First-principles data

Crystal  Theory  Remark  0 K thermochemical limit for the reaction [eV]
Br-atom loss on electron ionization of gaseous RuCl2Br2 (products: RuCl2Br⁺ + Br + 2 e⁻)  B2GP-PLYP-D3(BJ)//ωB97X-D3(BJ)  not checked against measurements; a ground state's spin is unsure  11.39
TaCl4⁺ + O2CH + 2e⁻ channel in electron ionization of gas-phase TaCl4(O2CH)  B2GP-PLYP-D3(BJ)//ωB97X-D3(BJ)  not checked against measurements  11.55
gas-phase dissociative ionization e⁻ + Si(SiMe3)F3 → Si(SiMe3)F2 + F⁺ + 2 e⁻  r2SCAN-D4//ωB97X-D3(BJ)  not checked against measurements  24.22
gas-phase electron-impact dissociative ionization Al(OSiH3) + e⁻ → SiH3O⁺ (rearranged) + Al + 2e⁻  r2SCAN-D4//ωB97X-D3(BJ)  not checked against measurements  12.08
gas-phase electron-impact dissociative ionization Re(OH)3 + e⁻ → OH⁺ + Re(OH)2 + 2e⁻  CCSD(T)//ωB97X-D3(BJ)  not checked against measurements; includes a large, rough spin-orbit shift; a ground state's spin is unsure  16.96
the gas-phase dissociative electron attachment e⁻ + InMe(OiPr) → In(OiPr) + CH3⁻  PBE0-D3(BJ)//ωB97X-D3(BJ)  not checked against measurements  0.76
gas-phase negative ion formation via e⁻ + IrCl3 → IrCl2⁻ + Cl  r2SCAN-D4//ωB97X-D3(BJ)  not checked against measurements  -0.15
gas-phase negative ion formation via e⁻ + ReO2F2 → ReO2F⁻ + F  ωB97M-V//ωB97X-D3(BJ)  not checked against measurements  1.93
gas-phase negative ion formation via e⁻ + SiH4 → SiH3⁻ + H  ωB97M-V//ωB97X-D3(BJ)  not checked against measurements  2.47
gas-phase reaction e + BeO → Be⁺ + O + 2e  ωB97M-V//ωB97X-D3(BJ)  not checked against measurements  13.51
the gas-phase dissociative ionization e⁻ + GaCl(OEt) → GaCl⁺ + OEt + 2 e⁻  ωB97M-V//ωB97X-D3(BJ)  not checked against measurements; a structure keeps a stray imaginary mode  11.26
reaction Si3H8(g) + e⁻ → Si2H5⁺(g) + SiH3⁻(g) + e⁻  CCSD(T)//ωB97X-D3(BJ)  not checked against measurements  9.45